Q: What does DFT (r2SCAN) give for Zn_i in amorphous Si<sub>4</sub>O<sub>5</sub>N<sub>2</sub> (q = 0, ensemble mean over amorphous models, lowest-energy site in each) (remark: this method missed its lab check; a learned potential made the glass)?
A: The distance from Zn to its nearest atom is 2.61 Å.

Q: What does DFT (r2SCAN) give for Zn_i in amorphous MgAl<sub>2</sub>O<sub>4</sub> (q = 0, ensemble mean over amorphous models, lowest-energy site in each) (remark: this method missed its lab check; a learned potential made the glass)?
A: The distance from Zn to its nearest atom is 2.12 Å.

Task: estimate the DFT (r2SCAN) result for an interstitial Zn atom in borosilicate glass with a B:Si ratio of 4:15 (q = 0, ensemble mean over amorphous models, lowest-energy site in each) (remark: this method missed its lab check; the glass is a bond-switching model).
Answer: distance from Zn to its nearest atom 3.54 Å

Q: What does DFT-PBEsol give for Zn solute substituting for Ir at the 60° dislocation with Burgers vector 1/2⟨110⟩ in iridium in Fm-3m (b = 1/2⟨110⟩, line direction ⟨110⟩, slip plane (111), defect spacing of 8.1 Å along the line)?
A: The distance from Zn to its nearest atom (at the core) is 2.61 Å, the Löwdin charge of Zn (at the core) is 1.02 e, the distance of its best site from the core's centre is 4.2 Å and the excess Voronoi volume of its best site in the clean core is 8.2 %.

Q: What does DFT (r2SCAN) give for interstitial Zn at the Ga core of the 90° Shockley partial in GaAs in F-43m (Burgers vector 1/6⟨112⟩, line along ⟨110⟩, glide plane (111), core structure: glide set, with the double-period reconstruction, one defect per 16.0 Å of line)?
A: The distance from Zn to its nearest atom (in the bulk, charge +2) is 2.51 Å and the Löwdin charge of Zn (in the bulk, charge +2) is 1.40 e.